First-principles data

MACE-MPA-0 (machine-learned potential) gives In2GaAs3 (Imm2, orthorhombic) a V/N of 27.7 Å^3/atom.